First-principles data

bare monoclinic HfO2(-111) by PBEsol ΔSCF on r2SCAN+rVV10 geometries (remark: its lab check passed, but had no case like this; its calibration, in a metal, may not carry over) => BE(Hf 4f7/2) relative to E_vac for interior atoms ~4 Å beneath the surface (single-line experimental calibration) 21.24 eV